First-principles data

Formula  Case  Theory  Remark  EFS − EIS [eV]
As dangling bond backed by two Ga and one As, near the Al2O3/As-terminated GaAs(001) interface  1.6 Å into the GaAs from interface 2, the lower As-terminated (001) face of GaAs against Al2O3, total charge +1, reaction: As-H + H in a bond of the channel → bare As + H2  HISS  one path at one site in one model; the bonds that change differ from those named; an end point may not be fully relaxed; not checked against measurements  1.46
near-interface Ge dangling bond with three Ge back-bonds at SiO2/Ge(001)  1.1 Å into the Ge from interface 2, total charge 0, reaction: Ge• + H2O → Ge-OH + H  LC-ωPBE  one path at one site in one model; the released atom ends up bonded, not free; not checked against measurements  0.98
regular Hf–O bond near the HfO2/Ge(001) interface  1.8 Å into the amorphous HfO2 from interface 1, the upper (001) face of Ge against HfO2, total charge 0, reaction: among the atoms of Hf-O + HF, a step that breaks O-Hf, O-Hf, O-Hf, O-Hf, Hf-O and O-H and forms O-Hf and O-H  HISS  one path at one site in one model; not checked against measurements  -0.70
near-interface Si dangling bond with three Si back-bonds at HfSiO4/Si(001)  0.5 Å into the Si from interface 2, the lower (001) face of Si against HfSiO4, total charge 0, reaction: Si• + HCl → Si-Cl + H  LC-ωPBE  one path at one site in one model; the released atom ends up bonded, not free; not checked against measurements  -1.55